Simulation summary

Compound  System  Functional  Remark  ΔEB(Ga 1s, initial state) with respect to the pristine-film Ga average [eV]  Initial-state chemical shift of the Ga 1s XPS binding energy from the same atom's defect-free value [eV]
amorphous InGaZnO4 of low density (5.24 g/cm³)  Ga atom (neighbours O at 1.81, 1.83 and 1.85 Å; H at 1.64 Å; nearest metal Zn at 2.74 Å; 1.64 Å from the defect) at an O vacancy holding one H (charge -1; as H on metal; the missing O was bonded to 2 Ga and 1 Zn; nearest metals Ga at 1.8 Å, Ga at 1.9 Å, Zn at 2.4 Å, Zn at 3.1 Å and Zn at 3.3 Å)  r2SCAN  not checked against measurements; a learned potential made the glass; metals trap two of the electrons, and in HSE06 such forms are almost never as stable as charge +1; without the cell's charged background, about 0.2 eV higher per unit of positive charge; with the core hole its sign may differ  0.36  0.69